When TiNb₃O₈ (Immm, orthorhombic) (-3% biaxial strain in the (001) plane) is calculated with DFT-r2SCAN, the computed band gap is 0.00 eV.